First-principles data

| crystal | space group | case | functional | result |
|---|---|---|---|---|
| Al<sub>2</sub>Zr<sub>6</sub>P | #189 | - | r2SCAN+D3(BJ) | near-Fermi-level density of states (DOS, window half-width ≈ 0.4 eV) 0.916 states/eV per atom |
| C11b AlCr<sub>2</sub> | #139 | Cr-site vanadium, 1 in 18 | r2SCAN | near-Fermi-level density of states (DOS, window half-width ≈ 0.4 eV) 0.721 states/eV per atom |
| (100) Zn<sub>3</sub>Hg<sub>2</sub>S<sub>4</sub>Se surface | #119 | 3.9 Å film | HISS+SOC | IP 6.56 eV |
| (001) Zr<sub>2</sub>O surface | #136 | 9.8 Å film | r2SCAN+D3(BJ)-ATM | near-Fermi-level density of states (DOS, window half-width ≈ 0.2 eV) 0.705 states/eV per atom |